compound, space group, case, theory, remark, result
o-HfO2, No. 29, Ir_Hf, DD-RSH-CAM, "spin-orbit coupling matters here, and is left out; less sure for a partly filled d or f shell; the carriers may be the host's own; a charge may not be stable", transition level above valence band (+3/+2) 0.40 eV; transition level below conduction band (+3/+2) 6.71 eV
ceria (CeO2), -, Ta_i, r2SCAN with HSE06 band edges, "a lower state may be missing; spin-orbit coupling matters here, and is left out; less sure for a partly filled d or f shell; r2SCAN misplaces the host's 4f levels; an unsure finite-size correction; the host's gap may be too narrow", transition level above valence band (+5/+3) 2.02 eV; transition level below conduction band (+5/+3) 1.61 eV
a vacancy of P in free-standing monolayer phosphorene, -, -, HSE, such values missed their lab check, transition level above valence band (0/-1) 1.05 eV; transition level below conduction band (0/-1) 0.55 eV; transition level relative to the vacuum level (0/-1) -4.41 eV
wurtzite AlN, P63mc, "C on Al's site, in its lowest form at each charge", HSE, not checked against measurements, transition level above valence band (+1/0) 3.93 eV; pressure coefficient of the transition level's height above the valence band (+1/0) 39 meV/GPa; pressure coefficient of the transition level's depth below the conduction band (+1/0) 4 meV/GPa